{"formula": "TiTaSi2", "sg": "R-3m", "case": "+2% biaxial strain in the (0001) plane", "xc": "MACE-MPA-0 (machine-learned potential)", "V/N [Å3/atom]": 16.6}